Computed values

We ran r²SCAN+rVV10 on C49 ZrSi₂(021) deposited on hexagonal PtSn(10-10) and found that its interface separation energy is 1.76 J/m², its shortest distance across the interface is 2.36 Å and its Φ(ZrSi₂) − Φ(PtSn) is 0.341 eV. We ran r²SCAN+rVV10 on Pm-3m YB6(111) on Pm-3m LaMg(111) and found that its interface separation energy is 2.35 J/m², its shortest distance across the interface is 2.53 Å and its Φ(YB₆) − Φ(LaMg) is 1.01 eV.